First-principles data

PdAs2S4 (P-3m1, #164) by r2SCAN+rVV10 => calculated VBM–CBM gap 0.0 eV
La2BiS5 (P-1) by r2SCAN+rVV10 => calculated VBM–CBM gap 1.0 eV
YBiFeMoO7 (Cc, #9) by HSE06 hybrid DFT => calculated VBM–CBM gap 0.9 eV
CrWO4 (C2/m, #12) by r2SCANh => calculated VBM–CBM gap 1.7 eV
MnN2 (Pa-3, #205) by HSE06 hybrid DFT => calculated VBM–CBM gap 0.0 eV
Sn2SbO6 (P-1, #2) by r2SCAN+rVV10 => calculated VBM–CBM gap 1.2 eV
CaLa2Te4 (I-42d, #122), start: r²SCAN by GW (G0W0@r2SCAN) => calculated VBM–CBM gap 2.3 eV
SrSnO2 (Pbca, #61) by r2SCAN meta-GGA => calculated VBM–CBM gap 2.2 eV
LiNdCu2O4 (P4_2/mmc, #131) by r2SCAN meta-GGA (remark: 4f levels left out) => calculated VBM–CBM gap 0.8 eV
Ca3WInAs5 (Cm) by r2SCAN meta-GGA => calculated VBM–CBM gap 0.0 eV
Li5CoO4 (P2/c) by HSE06 hybrid DFT => calculated VBM–CBM gap 3.7 eV
Ba2Sr2MnFeTa2O12 (C2/m, #12) by HSE06 hybrid DFT => calculated VBM–CBM gap 2.1 eV